hydroxyl-covered (0001) face of hexagonal La$_2$O$_3$ with an areal density of 10.0 OH nm⁻², reaction O-H* + O-Ta(NtBu)(NEt2)2* → (O)2Ta(NtBu)(NEt2)* + HNEt2 (later ligand exchange; following O-H* + Ta(NtBu)(NEt2)3 → O-Ta(NtBu)(NEt2)2* + HNEt2; the grafted Ta is bonded to one O and one OH of the surface), 1.20 nm² cell by HSE06-D3(BJ)//r²SCAN+rVV10 (remark: r2SCAN+rVV10 missed its lab check on barriers; may be largely strain; other bonds change too) => activation barrier 0.46 eV, reverse barrier (from the adsorbed products) 0.24 eV
bare bixbyite Y2O3(111), ligand transfer O* + PCl3 → O-PCl2* + Cl*, which hands Cl to a top Y atom (originally bonded to 5 O), 1.94 nm² cell by rev-vdW-DF2//r²SCAN+rVV10 (remark: not checked against measurements; a barrierless path may exist; a lower path may exist; the ligand ends on another atom) => activation barrier (from the adsorbed state) 0.12 eV, transition-state energy (relative to the separated reactants) -0.69 eV, reverse barrier 2.60 eV, overall barrier (largest rise from any state to a later one) 0.12 eV
2×1-reconstructed clean Ge(001), reaction P (second layer) + Ge (top layer) → P (top layer) + Ge (second layer) (direct exchange between the top two layers; the two bonded atoms swap places directly, with no adatom or vacancy to help), 2.56 nm² cell by r²SCAN+rVV10 (remark: not checked against measurements; its electronic state is in doubt; the reference surface relaxed to a lower form) => activation barrier 1.54 eV
Ge(111), with one H on each top Ge atom, etch step (*Ge)GeH2Cl + H(g) → *Ge• + GeH3Cl(g) (H• breaking the last Ge-Ge back bond), 1.25 nm² cell by r²SCAN+rVV10 (remark: this method missed its lab check on barriers; semilocal DFT tends to lower or remove radicals' barriers) => activation barrier (from the adsorbed state) 0.06 eV, transition-state energy (relative to the separated reactants) 0.01 eV, reverse barrier (from the adsorbed products) 1.23 eV, overall barrier (largest rise from any state to a later one, desorption included) 0.26 eV
hydroxylated α-cristobalite SiO$_2$(101) (single silanols, 4.9 OH/nm²), reaction Si-O-H* + SiH(NMe2)3 → Si-O-SiH(NMe2)2* + HNMe2 (next cycle's ligand exchange; following O-H* + SiCl4 → O-SiCl3* + HCl and then O-SiCl3* + H2O → O-SiCl2(OH)* + HCl and then O-SiCl2(OH)* + H2O → O-SiCl(OH)2* + HCl and then O-SiCl(OH)2* + H2O → O-Si(OH)3* + HCl; the grafted Si is bonded to one O of the surface), 1.63 nm² cell by RPBE//r²SCAN+rVV10 (remark: r2SCAN+rVV10 missed its lab check on barriers) => activation barrier (from the adsorbed state) 0.56 eV, transition-state energy (relative to the separated reactants) 0.90 eV, reverse barrier (from the adsorbed products) 1.27 eV, overall barrier (largest rise from any state to a later one, desorption included) 0.90 eV
Si$_{0.5}$Ge$_{0.5}$(001)-(2×1) at the Si in-plane lattice parameter (ε = −2.0%), otherwise clean, reaction NH* → N* + H* (decomposition of an adsorbed fragment; the group's H moves to a surface Ge atom that is bonded to its site) bridging neighbouring atoms of two dimers in one row (Si and Si), 2.36 nm² cell by r²SCAN+rVV10 (remark: this method missed its lab check on barriers; one random arrangement of the alloy; the surface rearranged as it relaxed) => activation barrier 2.04 eV, reverse barrier 1.42 eV
hydroxylated monoclinic HfO2(-111), with 2.3 terminal OH and 2.3 bridging OH per nm², reaction O-H* + Sb(NMe2)3 → O-Sb(NMe2)2* + HNMe2 (first ligand exchange), 1.31 nm² cell by r²SCAN+rVV10 (remark: this method missed its lab check on barriers; the barrier may be largely the molecule's release from another site) => activation barrier (from the adsorbed state) 0.34 eV, transition-state energy (relative to the separated reactants) -1.42 eV, reverse barrier (from the adsorbed products) 0.54 eV, overall barrier (largest rise from any state to a later one, desorption included) 0.34 eV
bare TiO$_2$(101) in the anatase structure, reaction N2H4 → NHNH2* + H* (dissociative adsorption), 1.16 nm² cell by RPBE//r²SCAN+rVV10 (remark: r2SCAN+rVV10 missed its lab check on barriers; a higher saddle may lie on the way) => activation barrier (from the adsorbed state) 1.21 eV, transition-state energy (relative to the separated reactants) 0.58 eV, reverse barrier 0.26 eV
clean Si(001)-2×1, strained by −3.0% in its plane, reaction Bi (adatom) + Si (top layer) → Bi (top layer) + Si (adatom) (an adatom's exchange into the top layer), 2.22 nm² cell by r²SCAN+rVV10 (remark: not checked against measurements) => activation barrier 1.33 eV, reverse barrier 1.28 eV
hydroxylated rutile SnO$_2$(110) with 4.7 terminal and 4.7 bridging OH groups per nm², reaction OH* + NH3 → NH2* + H2O (surface group's replacement), 1.29 nm² cell by rev-vdW-DF2//r²SCAN+rVV10 (remark: not checked against measurements; sensitive to the slab's thickness) => activation barrier (from the adsorbed state) 2.22 eV, transition-state energy (relative to the separated reactants) 1.64 eV, reverse barrier (from the adsorbed products) 1.80 eV
otherwise clean GaP(110), reaction PHC(CH3)3* → PH* + H* + CH2C(CH3)2(g) (β-hydride elimination; the group's β H atom goes to a surface P atom that is bonded to its site) at two bonded surface atoms (Ga-PHC(CH3)3 and P-H), 1.25 nm² cell by r²SCAN+rVV10 (remark: not checked against measurements) => activation barrier 2.59 eV, reverse barrier (from the adsorbed products) 1.34 eV
a-LaAlO$_3$, reaction Al-O + H2O → Al-OH + H-O of one molecule with one Al-O bond, at one 1.78 Å bond picked as typical, with the attacked Al bonded to 4 O, and the leaving O to 2 Al and 1 La at angles of 114° and 122° to the bond by rev-vdW-DF2 on r²SCAN+rVV10 geometries (remark: barely checked against measurements; a learned potential made the glass; other bonds change too; probably about 0.2 eV too low, to judge by coupled cluster on molecules; the search is unsure in glasses with a metal; includes the molecule's move from another atom, where it may react more easily) => activation barrier (from the molecule's lowest state beside the bond) 1.50 eV
bare (10-10)-oriented wurtzite ZnO substrate, reaction SiH3(NiPr2) → SiH3* + NiPr2* (dissociative adsorption), 1.34 nm² cell by rev-vdW-DF2//r²SCAN+rVV10 (remark: r2SCAN+rVV10 missed its lab check on barriers; a barrierless path may exist; a lower path may exist; other bonds change too; the path was followed in a higher electronic state) => activation barrier (from an intermediate) 0.54 eV, transition-state energy (relative to the separated reactants) -0.60 eV, reverse barrier (from an intermediate) 0.50 eV, overall barrier (largest rise from any state to a later one) 0.54 eV
OH/NH-terminated β-Si$_3$N$_4$(0001) (6.0 OH/nm², 6.0 NH/nm²), etch step (*N)2(*NH)Si(OH) + H2O(g) → (*N)(*NH)Si(OH)2 + *NH (H2O breaking the Si-N back bond (to *N), with a neighbouring group of the surface as the proton's relay), 1.50 nm² cell by HSE06-D3(BJ)//r²SCAN+rVV10 (remark: r2SCAN+rVV10 missed its lab check on barriers; the saddle may be that of another motion; the surface is metastable, as it has a lower form) => activation barrier (from the adsorbed state) 2.08 eV, transition-state energy (relative to the separated reactants) 1.50 eV, reverse barrier 0.73 eV
bare tetragonal W2N(001), of the β-Mo2N type, etch step HBr(g) → Br (on 2 W) + H (on 1 W) (HBr splitting its H-Br bond, starting over W and N), 1.46 nm² cell by r²SCAN+rVV10 (remark: not checked against measurements; no saddle was found; the surface is metastable, as it has a lower form) => activation barrier (from the start of the path) 0.00 eV
otherwise H-passivated Si(110) surface, reaction I* + H* → HI(g) (recombinative desorption) at two top atoms that face each other across a trough (Si-I and Si-H), 1.25 nm² cell by HSE06-D3(BJ)//r²SCAN+rVV10 (remark: r2SCAN+rVV10 missed its lab check on barriers; no saddle was found) => activation barrier 3.32 eV
otherwise clean InSb(110) surface, reaction AsH2C(CH3)3(g) + CH3* → AsHC(CH3)3* + CH4(g) (exchange with a surface group; the molecule's H atom bonds to the surface group's C atom, and the rest of the molecule stays on the surface) at a surface In atom, a neighbouring Sb bears H, 1.80 nm² cell by ωB97M-V//r²SCAN+rVV10 (remark: not checked against measurements) => activation barrier (from the adsorbed state) 1.39 eV, transition-state energy (relative to the separated reactants) 0.38 eV, reverse barrier (from the adsorbed products) 1.58 eV
clean Cu(111), reaction Ti(NMe2)3* → Ti(NMe2)2* + NMe2* (further dissociation; following Ti(NMe2)4 → Ti(NMe2)3* + NMe2*; the grafted Ti is bonded to three Cu of the surface), 0.88 nm² cell by rev-vdW-DF2//r²SCAN+rVV10 (remark: not checked against measurements; a structure isn't fully relaxed; the saddle may be that of another motion) => activation barrier 1.63 eV, reverse barrier 0.09 eV
zinc-blende ZnS(110) with 1 ML H$_2$S relative to surface Zn, 1/3 ML of it dissociated into SH and H, reaction S-H* + AlMe3 → S-AlMe2* + CH4 (first ligand exchange), 1.22 nm² cell by RPBE//r²SCAN+rVV10 (remark: r2SCAN+rVV10 missed its lab check on barriers; the reference surface relaxed to a lower form) => activation barrier (from the adsorbed state) 0.33 eV, transition-state energy (relative to the separated reactants) 0.22 eV, reverse barrier (from the adsorbed products) 2.02 eV
amorphous Si$_2$N$_2$O surface with 1.7 NH$_2$/nm², 3.4 OH/nm² and 3.4 NH/nm², etch step (*N)(*O)2Si(NH2) + HF(g) + H2O(g) → (*N)(*O)2SiF + H2O(g) + NH3(g) (HF replacing NH2, with H2O as the proton's relay), at the Si that starts bonded to O at 1.63, O at 1.64, N at 1.71 and N at 1.72 Å, whose 1.71 Å bond breaks, 1.18 nm² cell by rev-vdW-DF2//r²SCAN+rVV10 (remark: r2SCAN+rVV10 missed its lab check on barriers; its edge-sharing tetrahedra may be unusually reactive; one patch of a glass that a learned potential made; one site of one small amorphous model; the surface is metastable, as it has a lower form) => activation barrier (from the adsorbed state) 0.66 eV
H-precovered GaN(0001), reaction site excepted, reaction SiH2Cl2(g) + NH2* → NH(SiH2Cl)* + HCl(g) (exchange with a surface group; the molecule's Si atom gives one of its own H atoms to the leaving group, and takes the surface's) at a surface Ga atom, H on three top atoms in four, a neighbouring Ga bears H, 1.05 nm² cell by HSE06-D3(BJ)//r²SCAN+rVV10 (remark: not checked against measurements; a barrierless path may exist; a higher saddle may lie on the way; other bonds change too; the products lie above the transition state; the saddle covers only a later part of the step; the surface rearranged as it relaxed) => activation barrier (from the start of the path) 1.74 eV, transition-state energy (relative to the separated reactants) -0.59 eV
clean GaAs (110) facet, reaction Zn(C2H5)2(g) → ZnC2H5* + C2H5* (dissociative adsorption; ZnC2H5 goes to the As atom and C2H5 to the Ga atom) at two top atoms that face each other across a trough (bare Ga and bare As), 1.35 nm² cell by rev-vdW-DF2//r²SCAN+rVV10 (remark: r2SCAN+rVV10 missed its lab check on barriers) => activation barrier (from the adsorbed state) 0.10 eV, transition-state energy (relative to the separated reactants) -0.61 eV, reverse barrier 0.22 eV, overall barrier (largest rise from any state to a later one) 0.10 eV
beta-PbF$_2$ (111), ligand transfer F* + AlCl(CH3)2 → Cl* + AlF(CH3)2, which hands Cl to a top Pb atom (originally bonded to 7 F), 1.35 nm² cell by RPBE//r²SCAN+rVV10 (remark: r2SCAN+rVV10 missed its lab check on barriers; may include a rearrangement of the surface; no saddle was found; the barrier may be largely the molecule's release from another site) => activation barrier (from the adsorbed state) 0.73 eV
clean m-WO$_3$(001), etch step Br2(g) → Br (on 1 O) + Br (on 1 W) (Br2 breaking its Br-Br bond), 1.08 nm² cell by rev-vdW-DF2//r²SCAN+rVV10 (remark: not checked against measurements) => activation barrier (from the adsorbed state) 1.52 eV, transition-state energy (relative to the separated reactants) 1.05 eV, reverse barrier 0.27 eV, overall barrier (largest rise from any state to a later one) 1.52 eV
fluorinated monoclinic ZrO2(001), with 7.5 bridging F per nm², etch step *ZrF2 + *O + HF(g) + HF(g) → *ZrF2-F + *O-H + HF(g) (HF splitting its H-F bond over ZrF2 and O, with a second HF as the proton's relay), 1.07 nm² cell by r²SCAN+rVV10 (remark: not checked against measurements; no saddle was found; the barrier from the intact adsorbed state is unknown) => activation barrier (from the start of the path) 0.00 eV, overall barrier (largest rise from any state to a later one, desorption included) 0.62 eV
a-Hf$_2$Si$_2$O$_5$N$_2$, reaction Hf-O + H2 → Hf-H + H-O of one molecule with one Hf-O bond, at one 2.17 Å bond picked as typical, with the attacked Hf bonded to 6 O and 1 N, and the leaving O to 1 Si and 2 Hf at angles of 98° and 121° to the bond by r²SCAN+rVV10 (remark: barely checked against measurements; a learned potential made the glass; other bonds change too; probably about 0.2 eV too low, to judge by coupled cluster on molecules; the search is unsure in glasses with a metal; includes the molecule's move from another atom, where it may react more easily; the attacked bond doesn't fully break) => activation barrier (from the molecule's lowest state beside the bond) 1.58 eV
hydroxylated bixbyite In$_2$O$_3$(111) surface with a bridging OH density of 3.4 nm⁻², reaction OH* + tBuOH → OtBu* + H2O (surface group's replacement), 1.78 nm² cell by rev-vdW-DF2//r²SCAN+rVV10 (remark: not checked against measurements; the barrier may be largely the molecule's release from another site; the product isn't quite the equation's) => activation barrier (from the adsorbed state) 0.34 eV, transition-state energy (relative to the separated reactants) -0.79 eV, reverse barrier (from the adsorbed products) 0.00 eV, overall barrier (largest rise from any state to a later one, desorption included) 0.85 eV
a-La$_2$Hf$_2$O$_7$, reaction Hf-O + NH3 → Hf-NH2 + H-O of one molecule with one Hf-O bond, at one 2.02 Å bond picked as typical, with the attacked Hf bonded to 6 O, and the leaving O to 2 Hf and 1 La at angles of 104° and 138° to the bond by r²SCAN+rVV10 (remark: barely checked against measurements; a learned potential made the glass; other bonds change too; probably about 0.2 eV too low, to judge by coupled cluster on molecules; the search is unsure in glasses with a metal; includes the molecule's move from another atom, where it may react more easily; the attacked bond doesn't fully break) => activation barrier (from the molecule's lowest state beside the bond) 1.13 eV
a-CaMgSi$_2$O$_6$, reaction Si-O + NH3 → Si-NH2 + H-O of one molecule with one Si-O bond, at one 1.7 Å bond picked for a low transition state, with the attacked Si bonded to 5 O, and the leaving O to 2 Si at an angle of 126° to the bond by PBE0-D3(BJ) on r²SCAN+rVV10 geometries (remark: barely checked against measurements; a learned potential made the glass; other bonds change too; probably about 0.2 eV too low, to judge by coupled cluster on molecules; the search is unsure in glasses with a metal; includes the molecule's move from another atom, where it may react more easily) => activation barrier (from the molecule's lowest state beside the bond) 0.66 eV
uncovered (010) surface of beta-phase Ga$_2$O$_3$, etch step CHF3(g) → CF2 (near the surface, with no covalent bond to it) + F (on 2 Ga) + H (on 1 O) (CHF3 breaking its C-F bond), 1.37 nm² cell by r²SCAN+rVV10 (remark: not checked against measurements; other bonds change too; the surface is metastable, as it has a lower form) => activation barrier (from the adsorbed state) 0.76 eV, transition-state energy (relative to the separated reactants) 0.06 eV, reverse barrier 0.32 eV
bare InP(110), etch step *PH + HCl(g) → Cl (on 1 In) + *PH-H (HCl splitting its H-Cl bond; once the site has reacted with 1 HCl), 1.47 nm² cell by HSE06-D3(BJ)//r²SCAN+rVV10 (remark: not checked against measurements; a barrierless path may exist) => activation barrier (from the adsorbed state) 0.90 eV, transition-state energy (relative to the separated reactants) 0.05 eV, reverse barrier 0.58 eV
bare (110)-oriented rutile GeO$_2$ surface, etch step CF4(g) → CF3 (on 1 O) + F (on 1 Ge) (CF4 breaking its C-F bond), 1.07 nm² cell by rev-vdW-DF2//r²SCAN+rVV10 (remark: not checked against measurements; sensitive to the slab's thickness) => activation barrier (from the adsorbed state) 1.86 eV, transition-state energy (relative to the separated reactants) 1.57 eV, reverse barrier 2.81 eV, overall barrier (largest rise from any state to a later one) 1.86 eV